First-principles data

Within DFT-PBEsol, Zn5S3Te2 (C2, no. 5) is found to have a cell parameter a of 12.57 angstrom, a lattice parameter b of 5.635 angstrom, a unit cell dimension c of 8.899 angstrom, a density ρ of 5.043 g/cm3, a mean nearest-neighbor separation of 2.386 angstrom and a conventional unit cell angle β of 134.9 degrees.
As measured, ZnSO4 (zinkosite, Pnma) has a density of 3.883 g/cm³ (298 K). ZnSO4 (I-4, no. 82) was studied in DFT-PBE, where its cell parameter a equals 5.018 angstrom, its unit cell dimension c equals 7.576 angstrom, its density ρ equals 2.811 g/cm3, its mean nearest-neighbor separation equals 1.575 angstrom and its minimum interatomic distance equals 1.497 angstrom.
KSnP (P63mc, no. 186) was studied in DFT-r2SCAN, where its cell parameter a equals 4.006 angstrom and its unit cell dimension c equals 12.78 angstrom.
La2FeAlO6 (R-3, no. 148) was studied in DFT-PBE (remark: not the ground state), where its cell parameter a equals 5.537 angstrom, its unit cell dimension c equals 13.37 angstrom, its density ρ equals 6.410 g/cm3, its mean nearest-neighbor separation equals 2.036 angstrom and its minimum interatomic distance equals 1.924 angstrom.
A Hf atom occupying an Y lattice site in YB6 (Pm-3m, no. 221) (1 of 8 replaced) was studied in DFT-r2SCAN, where its cell parameter a equals 4.082 angstrom, its average distance from the dopant site to its 24 nearest neighbors equals 2.991 angstrom and its relative change in volume per atom equals -0.595 %.
A (110) film of Ni2ZnGa (~8 Å thick) was studied in DFT-PBEsol, where its cell parameter a equals 4.041 angstrom, its lattice parameter b equals 5.724 angstrom, its mean nearest-neighbor separation equals 2.420 angstrom and its vertical height h between the lowest and highest atoms equals 6.483 angstrom.
Te substituting for P in Na2Re2AsP (P4mm) (under +3% of biaxial strain in the (001) plane, 1 in 4) was studied in DFT-PBE, where its cell parameter a equals 4.085 angstrom, its unit cell dimension c equals 7.149 angstrom, its average distance from the dopant site to its 4 nearest neighbors equals 2.688 angstrom and its relative change in volume per atom equals 1.668 %.
When Fe3Si (Fm-3m) is measured, a = 5.67 Å (gupeiite). Within DFT (LDA), D03 Fe3Si is found to have a cell parameter a of 5.469 angstrom.
A Bi atom occupying a Sn lattice site in SnSi5 (P2/m, no. 10) (1 of 4 replaced) was studied in DFT-PBE, where its cell parameter a equals 5.640 angstrom, its lattice parameter b equals 4.023 angstrom, its unit cell dimension c equals 12.01 angstrom, its average distance from the dopant site to its 4 nearest neighbors equals 2.737 angstrom and its relative change in volume per atom equals 0.478 %.
Within DFT-PBE, a C atom occupying a B lattice site in AlB2-type YB2 (doped at 1 in 16, biaxially strained by -1% in the (0001) plane) is found to have a cell parameter a of 3.263 angstrom, a unit cell dimension c of 3.868 angstrom, an average distance from the dopant site to its 3 nearest neighbors of 1.857 angstrom and a relative change in volume per atom of -0.171 %.
Within DFT-PBEsol, Fe12Pt3Pd (I4/mmm, no. 139) is found to have a cell parameter a of 5.179 angstrom and a unit cell dimension c of 14.73 angstrom.
Within DFT-PBE, GaIn3As4 (R3m) is found to have a cell parameter a of 4.302 angstrom and a unit cell dimension c of 42.16 angstrom.
Within r²SCAN+D3(BJ), a Bi atom occupying a Mo lattice site (next to 6 S) in MoSSe (P-6m2, no. 187) (1 of 8 replaced) is found to have a cell parameter a of 3.346 angstrom, a unit cell dimension c of 12.45 angstrom, an average distance from the dopant site to its 6 nearest neighbors of 2.636 angstrom and a relative change in volume per atom of 5.296 %.
A Cu atom occupying a Mg lattice site in Mg2Mn3AlSe8 (R-3m, no. 166) (1 of 4 replaced) was studied in DFT-PBEsol, where its cell parameter a equals 7.488 angstrom, its unit cell dimension c equals 18.34 angstrom, its average distance from the dopant site to its 4 nearest neighbors equals 2.403 angstrom and its relative change in volume per atom equals -3.102 %.
Within DFT-PBE, a P atom occupying a S lattice site (next to 3 Cd and 1 Hg) in Cd2HgS2Se (P3m1, no. 156) (1 of 12 replaced) is found to have a cell parameter a of 4.266 angstrom, a unit cell dimension c of 21.03 angstrom, an average distance from the dopant site to its 4 nearest neighbors of 2.524 angstrom and a relative change in volume per atom of -0.012 %.
Within DFT-PBEsol, Ge substituting for Si in alpha-quartz SiO2 (P3221) (1 in 9) is found to have a cell parameter a of 4.950 angstrom, a unit cell dimension c of 5.456 angstrom, an average distance from the dopant site to its 4 nearest neighbors of 1.738 angstrom and a relative change in volume per atom of 0.536 %.
Within DFT-PBE, HfGeO4 (Cmmm, no. 65) is found to have a cell parameter a of 6.570 angstrom, a lattice parameter b of 6.713 angstrom, a unit cell dimension c of 3.081 angstrom, a density ρ of 7.700 g/cm3, a mean nearest-neighbor separation of 1.959 angstrom and a minimum interatomic distance of 1.914 angstrom.
An As atom occupying a P lattice site (3-fold site) in MoNiP (P-62m, no. 189) (1 of 9 replaced) was studied in DFT-PBE, where its cell parameter a equals 5.879 angstrom, its unit cell dimension c equals 3.762 angstrom, its average distance from the dopant site to its 3 nearest neighbors equals 2.307 angstrom and its relative change in volume per atom equals 1.172 %.
Ti3Pt2Pd3Si8 (Pm, no. 6) was studied in DFT-PBEsol, where its cell parameter a equals 5.062 angstrom, its lattice parameter b equals 8.254 angstrom and its unit cell dimension c equals 5.442 angstrom.
Within DFT-PBE, a N atom occupying a C lattice site (site 5 of 5) in Al4HfZrC5 (Cm, no. 8) (1 of 15 replaced) is found to have a cell parameter a of 5.773 angstrom, a lattice parameter b of 3.333 angstrom, a unit cell dimension c of 13.84 angstrom, an average distance from the dopant site to its 6 nearest neighbors of 2.283 angstrom and a relative change in volume per atom of -0.410 %.
A Se atom occupying a P lattice site in CdZnPF (P-6m2, no. 187) (1 of 8 replaced) was studied in DFT (LDA), where its cell parameter a equals 4.038 angstrom, its unit cell dimension c equals 5.089 angstrom, its average distance from the dopant site to its 5 nearest neighbors equals 2.531 angstrom and its relative change in volume per atom equals 1.487 %.
TaNbCo3Ga (P-6m2) was studied in DFT-PBE, where its cell parameter a equals 4.906 angstrom, its unit cell dimension c equals 7.671 angstrom, its density ρ equals 10.81 g/cm3, its mean nearest-neighbor separation equals 2.500 angstrom and its mean interatomic distance between niobium and its 16 nearest neighbouring atoms equals 2.863 angstrom.
A P atom occupying a S lattice site (site 2 of 4) in Zn5S4Te (Cm, no. 8) (1 of 12 replaced) was studied in DFT-PBEsol, where its cell parameter a equals 6.693 angstrom, its lattice parameter b equals 3.864 angstrom, its unit cell dimension c equals 16.27 angstrom, its average distance from the dopant site to its 4 nearest neighbors equals 2.281 angstrom and its relative change in volume per atom equals -0.095 %.
GeSc2SeTe3 (Imm2, no. 44) was studied in DFT-PBEsol, where its cell parameter a equals 5.715 angstrom, its lattice parameter b equals 5.801 angstrom and its unit cell dimension c equals 11.23 angstrom.